Simulation summary

r²SCAN gives the intrinsic I2 fault on the (0001) plane in Ti (P6₃/mmc) (εzz = −3% (z ∥ plane normal), enthalpy at the corresponding fixed σzz) (remark: not checked against measurements) a fault energy of 395 mJ/m².
RPBE on r²SCAN geometries predicts that the (112) CTB in Mo (Im-3m) (remark: not checked against measurements) has a fault energy of 548 mJ/m².
LDA on r²SCAN geometries predicts that the stacking fault in the (0001) plane of VSi₂ (P6₂22) (fault vector 1/6[2-1-10]) (remark: the same calculation in r2SCAN missed its lab check) has a fault energy of 342 mJ/m².
HSE06 on r²SCAN geometries gives the inversion domain boundary of the type IDB* on (10-10) in BeO (P63mc) (under 2% compressive biaxial strain in the plane) (remark: not checked against measurements) a fault energy of 272 mJ/m².
HSE06 on r²SCAN geometries predicts that the I2 stacking fault on (0001) in a random wurtzite Ga0.833Sc0.167N alloy (without segregation) (remark: the same calculation in r2SCAN missed its lab check) has a fault energy of 159 mJ/m².
r²SCAN predicts that the ISF lying in the (111) plane of GaAs (F-43m) (n = 2×10²⁰ cm⁻³) (remark: not checked against measurements) has a fault energy of 52.6 mJ/m².
r²SCAN gives the stacking fault in the (110) plane of MoSi₂ (I4/mmm) (displaced by 1/4[1-11], at an equibiaxial in-plane strain of 2% in tension) (remark: this method missed its lab check) a fault energy of 215 mJ/m².
r²SCAN gives the antiphase boundary on (110) in BN (F-43m) (after sliding sideways from the ideal structure, with 2×10²⁰ free electrons per cm³) (remark: not checked against measurements) a fault energy of 6164 mJ/m².
PBEsol on r²SCAN geometries gives the ISF lying in the (111) plane of ZnS (F-43m) (3% out-of-plane tensile strain, with work against the resulting constant stress counted in the energy) (remark: not checked against measurements) a fault energy of 7.0 mJ/m².
LDA on r²SCAN geometries predicts that the extrinsic-type stacking fault on the (0001) plane of InAs (P6₃mc) (remark: not checked against measurements) has a fault energy of -53.4 mJ/m².
LDA on r²SCAN geometries gives the (111) CTB in BAs (F-43m) (rotation twin, with 2×10²⁰ mobile holes per cubic centimetre) (remark: not checked against measurements) a fault energy of -1.7 mJ/m².
HSE06 on r²SCAN geometries predicts that the anti-phase boundary on the (110) plane in InSb (F-43m) (at +2% equibiaxial in-plane strain, after lateral sliding from ideal registry) (remark: not checked against measurements; the cell has little or no gap) has a fault energy of 210 mJ/m².
LDA on r²SCAN geometries gives the coherent twin boundary on (111) in Ge (Fd-3m) (under 2% compressive biaxial strain in the plane) (remark: not checked against measurements) a fault energy of 21.3 mJ/m².
r²SCAN gives the (111) CTB in Pt (Fm-3m) (εzz = −3% (z ∥ plane normal), enthalpy at the corresponding fixed σzz) (remark: not checked against measurements) a fault energy of 212 mJ/m².
PBEsol on r²SCAN geometries predicts that the (0001) intrinsic stacking fault with ...ABABCBCB... stacking in Zn (P6₃/mmc) (remark: not checked against measurements) has a fault energy of 45.6 mJ/m².
LDA on r²SCAN geometries gives the Holt IDB on the (10-10) plane of SiC (P6₃mc) (laterally displaced from the ideal structure) (remark: not checked against measurements) a fault energy of 1928 mJ/m².
HSE06 on r²SCAN geometries gives the (10-10) inversion domain boundary with the IDB* structure in GaN (P6₃mc) (p = 2×10²⁰ cm⁻³) (remark: not checked against measurements; the cell has little or no gap) a fault energy of 308 mJ/m².
r²SCAN predicts that the (111) CTB in CdS (F-43m) (rotational twin) (remark: not checked against measurements) has a fault energy of -5.8 mJ/m² and a fault energy before relaxation of -5.8 mJ/m².
LDA on r²SCAN geometries gives the (10-12) CTB in Y (P6₃/mmc) (remark: not checked against measurements) a fault energy of 120 mJ/m².
r²SCAN predicts that the superlattice intrinsic stacking fault on the (111) plane of Ni₃Ga (Pm-3m) (fault vector 1/3[-1-12]) (remark: this method missed its lab check) has a fault energy of -11.0 mJ/m².
r²SCAN predicts that the (10-10) inversion domain boundary with the IDB* structure in AlN (P6₃mc) (n = 10×10²⁰ cm⁻³) (remark: not checked against measurements) has a fault energy of 237 mJ/m².
HSE06 on r²SCAN geometries predicts that the coherent twin on (111) whose composition plane is a cation layer in PbTe (Fm-3m) (remark: not checked against measurements) has a fault energy of 205 mJ/m².
LDA on r²SCAN geometries gives the extrinsic-type stacking fault on the (111) plane of ZnTe (F-43m) (remark: not checked against measurements) a fault energy of 23.0 mJ/m².
LDA on r²SCAN geometries gives the (0001) intrinsic stacking fault with ...ABABCBCB... stacking in ZnO (P6₃mc) (εzz = −3% (z ∥ plane normal), enthalpy at the corresponding fixed σzz) (remark: not checked against measurements) a fault energy of 32.0 mJ/m².
r²SCAN gives the (111) CTB in Ru (Fm-3m) (2% in-plane biaxial compression) (remark: not checked against measurements) a fault energy of -177 mJ/m².
LDA on r²SCAN geometries predicts that the (110) antiphase domain boundary with a lateral shift in AlSb (F-43m) (laterally displaced from the ideal structure) (remark: not checked against measurements) has a fault energy of 517 mJ/m².
RPBE on r²SCAN geometries gives the I3 (T2) stacking fault on (0001) in Os (P63/mmc) (remark: not checked against measurements) a fault energy of 879 mJ/m².
r²SCAN predicts that the intrinsic I2 fault on the (0001) plane in Zr (P6₃/mmc) (biaxially stretched by 2% in the plane) (remark: not checked against measurements) has a fault energy of 301 mJ/m².
RPBE on r²SCAN geometries gives the (111) CTB centred on an anion layer in TaC (Fm-3m) (remark: not checked against measurements) a fault energy of 466 mJ/m².
PBEsol on r²SCAN geometries gives the (111) CTB in Ag (Fm-3m) (εzz = −3% (z ∥ plane normal), enthalpy at the corresponding fixed σzz) (remark: not checked against measurements) a fault energy of 16.9 mJ/m².
RPBE on r²SCAN geometries gives the I2 stacking fault on (0001) in a random hcp Ru0.917W0.083 alloy (without segregation) (remark: the same calculation in r2SCAN missed its lab check) a fault energy of 542 mJ/m².
PBEsol on r²SCAN geometries predicts that the inclusion of four hexagonally stacked layers on (111) in Au (Fm-3m) (both faces together) (remark: not checked against measurements) has a fault energy of 70.2 mJ/m².